1. Ni2CuAl4 (space group C2/m): hybrid DFT (HSE06) formation enthalpy -0.47 eV per atom
2. Mn4NiPd5Cu2 (space group I4/mmm): MACE-MPA-0 (machine-learned potential) formation enthalpy -0.17 eV per atom
3. InAl3P2SbAs (space group Cm): DFT (PBEsol) formation enthalpy -0.32 eV per atom
4. Al2Se5 (space group C2/m), 2D slab, 1 layer thick: r²SCAN+D3(BJ) formation enthalpy -0.61 eV per atom
5. ordered Mg0.5Hg0.5O (space group C2/c): DFT (PBEsol) formation enthalpy -1.54 eV per atom
6. ordered AgSe0.5S1.5 (space group Cc): hybrid DFT (HSE06) formation enthalpy -0.01 eV per atom
7. Ag3PtAu4Al8 (space group P1): DFT (r2SCAN) formation enthalpy -0.34 eV per atom
8. Ta2Ru3IrAl2 (space group P4mm): mBEEF (remark: doubtful: it includes the strain energy of another functional's geometry) formation enthalpy -0.76 eV per atom
9. RaBr4 (space group P-1): DFT (PBEsol) formation enthalpy -1.49 eV per atom
10. PtAuAl2 (space group P21/c): AM05 (remark: doubtful: it includes the strain energy of another functional's geometry) formation enthalpy -0.64 eV per atom
11. MgPtPd4 (space group Cmmm): MACE-MPA-0 (machine-learned potential) formation enthalpy -0.37 eV per atom
12. ordered Ba0.5Sr0.5RuO3 (space group Imm2): DFT (PBEsol) formation enthalpy -1.84 eV per atom